C diffusion along the Σ3(111)[1-10] symmetric tilt GB in fcc Ir was studied in PBEsol (remark: the same calculation in r2SCAN missed its lab check), where its energy of substitutional C relative to the lowest-energy C configuration there equals 0.66 eV and its ΔE(C_i) relative to the most stable C state there equals 0.00 eV.